We ran crystal optics for second-harmonic generation (r2SCAN's bands, shifted to HSE06's gap) on oxide argyrodite Li<sub>6</sub>O(PO<sub>4</sub>)Br and found that its birefringence at 532 nm is 0.000.

We ran crystal optics for second-harmonic generation (r2SCAN's bands, shifted to HSE06's gap) on LiHg(BF4)F2 [P1] (wavelength: 532) and found that its birefringence at 532 nm is 0.081 and its short-wavelength limit of phase matching is 213 nm.